According to HSE06+D3, ordered InTe0.5Se0.5 (P-6m2) has an average volume per atom of 33.1 Å3/atom.

According to DFT (r2SCAN), Co3 Cr2 Ta6 V1 (Immm) (remark: doubtful) has an average volume per atom of 14.6 Å3/atom.

At the DFT (r2SCAN) level, Al1 Pt2 Y1 (P6_3/mmc) shows a crystallographic density D_x of 11.28 g cm⁻³, a mean NN distance of 2.686 Å, an a of 4.312 Å, a unit-cell parameter c of 9.254 Å and a mean distance between the platinum site and the 11 closest atoms of 2.867 Å.

According to r²SCAN+D3(BJ), Hf2S3Se (Pm) (-2.25% biaxial strain in the (100) plane) has a strain energy of 12.90 meV atom⁻¹ and a ⟨σ_∥⟩ (tension positive) of -4.121 GPa.

According to DFT-PBEsol, As1 Cd1 F1 Mg1 O4 (C2/c) (remark: without LO-TO splitting) has a highest phonon wavenumber at q = 0 (without LO–TO splitting) of 833 1/cm.

In the lab, Ge1 Mn3 (D0_22, I4/mmm) shows a saturation moment per atom of 0.23 μB (298 K, composition Mn3.4Ge). According to HISS, Ge1 Mn3 (Fm-3m) has a magnetic moment of 3.18 μB per atom.

At the AM05 level, ordered MgTe0.75S0.25 (P-43m) shows a conduction-band effective mass of 0.21 mₑ.

At the hybrid DFT (HSE06) level, O5 Pb1 Ti2 (Pmmn) (on the lattice of CaTi2O5) shows a computed energy gap of 3.44 eV.